First-principles data

When Hg$_{3}$PbS$_{4}$ in Pm$\bar{3}$m, no. 221 is calculated with PET-OMat-S (machine-learned potential), the shear modulus (Hill average) is 21.56 GPa, the Young's modulus (Hill average) is 57.97 GPa and the highest zone-centre vibration of the computed cell is 200.8 cm⁻¹.

When Pb substituting for Al in GaAlB4N6 in P3m1 (1 in 4) is calculated with r²SCAN, the net spin moment of the cell is 1 μB and the largest spin moment on one atom is 0.338 μB.

We ran GGA-PBE on SiGeC2 in P4/mmm and found that its volume is 9.5 Å³/atom.

We ran LDA on GeSi$_{2}$N$_{4}$ in R3m, no. 160 and found that its mean electronic relative permittivity is 5.638, its long-wavelength refractive index (mean over directions) is 2.374 and its birefringence (extraordinary less ordinary index) is 0.033.

When the (001) surface of η-AuSn4 in Ccce (9.8 Å film) is calculated with optB88-vdW, the work function is 4.45 eV.

We ran HSE06@PBE on a freestanding sheet of Sn$_{2}$Pt$_{2}$S$_{7}$Se in Cm, no. 8 (2 layers) (remark: doubtful) and found that its electron affinity is 4.79 eV.

We ran GGA-PBEsol on AgAl$_{3}$ in C2/m, no. 12 and found that its shortest distance between two atoms is 2.734 Å.

When a substitutional N impurity at the O site in a sheet of Tl$_{2}$O (11.1% N) is calculated with GGA-PBEsol, the net spin moment of the cell is 1 μB and the largest spin moment on one atom is 0.526 μB.

We ran GGA-PBEsol on face-centered cubic Ba (111) (10.7 Å film) and found that its work function is 2.42 eV. Experiment gives Ba (bcc, Im-3m) a work function of 2.49 eV (polycrystal).

When MgCdCaO3 in C2/m is calculated with LDA, the mean electron mass is 0.31 m_e.

We ran GGA-PBEsol on a neutral Al vacancy (next to 4 As) in Al3PAs2 in I-4m2 (30-atom cell) and found that its net spin moment of the cell is 1.048 μB and its largest spin moment on one atom is 0.069 μB.

We ran HSE06@PBE on a neutral Bi-on-Sb antisite in a sheet of BiSbTe3 (20-atom cell) and found that its ionization energy is 5.32 eV.

We ran vdW-DF on MnCo$_{3}$ (110) in Pmmm, no. 47 (6.1 Å film) and found that its net moment is 2.06 μB/atom.

We ran GGA-PBEsol on SnGeSi$_{10}$ in Cm, no. 8 and found that its lattice constant a is 17.11 Å, its lattice constant b is 3.920 Å and its lattice constant c is 7.845 Å.

When a substitutional Ge impurity at the C site (site 1 of 4) in Ta$_{5}$TiC$_{6}$ in Cmmm, no. 65 (8.33% Ge) is calculated with GGA-PBE, the density of states within about 0.4 eV of the Fermi level is 0.310 states/eV per atom.

We ran RPBE+D3 on NaAlSi in P4/nmm (remark: doubtful: it includes the strain energy of another functional's geometry) and found that its energy of formation is -0.12 eV/atom.

We ran PBE+D3(BJ) on a neutral Mg vacancy (site 2 of 4) in Mg4STe3 in P3m1 (32-atom cell) (remark: doubtful: the moment doesn't fit the electron count, so bands are partly filled on this k-mesh) and found that its net spin moment of the cell is 0.609 μB and its largest spin moment on one atom is 0.095 μB.

We ran GGA-PBE on RuTiO$_{4}$ (010) in Cmmm, no. 65 (13.3 Å film) and found that its work function is 5.86 eV.

We ran GGA-PBE on Li$_{4}$Sc$_{2}$TaNbS$_{8}$ in C2/m, no. 12 and found that its density of states within about 0.4 eV of the Fermi level is 0.359 states/eV per atom.

We ran rev-vdW-DF2 on PtPdSi$_{2}$ (010) in P2$_{1}$/m, no. 11 (3.6 Å film) and found that its work function is 5.00 eV.

We ran GGA-PBE on a neutral Al vacancy in ordered In$_{0.5}$Al$_{0.5}$P in Pmc2$_{1}$, no. 26 (32-atom cell, from the pure elements) (remark: doubtful: it includes the strain energy of another functional's geometry) and found that its defect formation energy is 4.78 eV.

We ran r²SCAN on a neutral W vacancy (next to 2 Mo and 6 W) in ordered W$_{0.5}$Mo$_{0.5}$ in C2/m, no. 12 (24-atom cell, Mo-rich) and found that its defect formation energy is 3.52 eV.

We ran GGA-PBEsol on MgCd$_{2}$Zn$_{2}$Te$_{5}$ in Imm2, no. 44 and found that its transverse speed of sound in a polycrystal is 1.733 km/s and its elastic Debye temperature is 183.4 K.

We ran GGA-PBEsol on a freestanding sheet of HfTe$_{2}$ in P$\bar{3}$m1, no. 164 (4 layers) and found that its work function is 4.87 eV.